First-principles data

1. W(110) (clean surface), reaction Hf(NMe2)4 → C8H23HfN4* + H* (by C-H scission; Hf(NMe2)4 = tetrakis(dimethylamido)hafnium) at a full inhibitor layer of (3-aminopropyl)triethoxysilane (bound by APTES → SiC7H18NO2* + C2H5O*; 1.3 per nm²), less one molecule per cell,, 1.48 nm² cell: r²SCAN+rVV10 (remark: an unconfirmed saddle) reacting C-H distance at the transition state 1.51 Å, reacting H-W distance at the transition state 1.82 Å, reacting C-W distance at the transition state 2.32 Å